DFT results

According to r²SCAN+rVV10, BaAu2Bi4 in P42/mnm has a total DOS at the Fermi energy calculated with SOC of 0.44 per eV per atom.

According to DFT (r2SCAN), GdPdSn in Pnma, orthorhombic has a total DOS at the Fermi energy calculated with SOC of 0.50 per eV per atom.

According to DFT (r2SCAN), Sc4IrZn in F-43m, cubic has a total DOS at the Fermi energy calculated with SOC of 0.89 per eV per atom and a cohesion energy calculated with SO coupling of 4.53 eV/atom.

At the DFT (r2SCAN) level, Fe2Pd8Te in C2/m, monoclinic shows a total DOS at the Fermi energy calculated with SOC of 0.61 per eV per atom.

According to r²SCAN+U, PtCr2O6 in Pnnm, orthorhombic has a total DOS at the Fermi energy calculated with SOC of 0.16 per eV per atom.

According to DFT (r2SCAN), LaPtAg in Pmma has a total DOS at the Fermi energy calculated with SOC of 0.64 per eV per atom.

At the r²SCAN+rVV10 level, RbAmS2 in P6_3/mmc, hexagonal shows a total DOS at the Fermi energy calculated with SOC of 0.59 per eV per atom.

At the DFT (r2SCAN) level, Hf6CuSn2 in P-62m, hexagonal shows a total DOS at the Fermi energy calculated with SOC of 0.70 per eV per atom.

According to DFT (r2SCAN), ErPtIn in P-62m has a total DOS at the Fermi energy calculated with SOC of 0.69 per eV per atom.

According to r²SCAN+rVV10, Sr4SbAsN in Cmcm, orthorhombic has a total DOS at the Fermi energy calculated with SOC of 0.50 per eV per atom.

At the DFT (r2SCAN) level, Ca5In4Sn in P4/mmm shows a total DOS at the Fermi energy calculated with SOC of 0.42 per eV per atom.

According to DFT (r2SCAN), Hf6ZnIn5 in Cmmm, orthorhombic has a total DOS at the Fermi energy calculated with SOC of 0.61 per eV per atom.

At the DFT (r2SCAN) level, Hf10AuSn7 in P-31m, trigonal shows a total DOS at the Fermi energy calculated with SOC of 0.56 per eV per atom.

According to DFT (r2SCAN), La3AcH8 in Pm-3m has a total DOS at the Fermi energy calculated with SOC of 0.30 per eV per atom.

According to DFT (r2SCAN), Hf2Ti4Sn3N3 in C2/c has a total DOS at the Fermi energy calculated with SOC of 0.58 per eV per atom.

At the DFT (r2SCAN) level, ZrZn2Sn in P4/mmm, tetragonal shows a total DOS at the Fermi energy calculated with SOC of 0.26 per eV per atom.